Formula; Space group; Functional; Result
Sn3As2Te6; P-3; r2SCAN+rVV10; "R(450 nm) 54 %; R(550 nm) 51 %; R(633 nm) 49 %; R(650 nm) 49 %"
Rh₂Ba₂GeSi; P4mm, #99; r2SCAN+rVV10; "closest Rh–Si contact distance 2.36 Å; closest Rh–Ge contact distance 2.46 Å; closest Ba–Ge contact distance 3.33 Å; closest Ba–Si contact distance 3.38 Å"
Mo₅KO₁₃; P2₁, #4; r2SCAN+U; "average QTAIM charge of K 0.90 e; average QTAIM charge of Mo 2.68 e; average QTAIM charge of O -1.10 e"
Re₂RbCs₃O₈; C2/m, #12; r2SCAN meta-GGA; net magnetic moment μ 0.0 μ_B/atom